Al2V3Mo7O18 (P3, no. 143)
functional: r2SCAN+U
total magnetic moment per atom: 0.03 Bohr magnetons per atom

WTcCl7 (C2/m)
functional: r2SCAN+U+rVV10
total magnetic moment per atom: 0.67 Bohr magnetons per atom

SrCo2TeO6 (P-31c, no. 163)
functional: r2SCAN+U
total magnetic moment per atom: 0.00 Bohr magnetons per atom

Na2Pb2S3 (R-3m, no. 166)
functional: r2SCAN+rVV10
remark: the magnetic order is undecided
total magnetic moment per atom: 0.06 Bohr magnetons per atom

Mg5Fe6O11 (C2, no. 5)
functional: r2SCAN+U
total magnetic moment per atom: 0.00 Bohr magnetons per atom

LiCu2O2 (Cmmm, no. 65)
functional: r2SCAN meta-GGA
remark: the magnetic order is undecided
total magnetic moment per atom: 0.04 Bohr magnetons per atom

LiGaSe2 (I-42d, no. 122)
functional: rev-vdW-DF2
total magnetic moment per atom: 0.00 Bohr magnetons per atom

CrVO3 (R3c)
functional: DFT (PBE)
total magnetic moment per atom: 1.00 Bohr magnetons per atom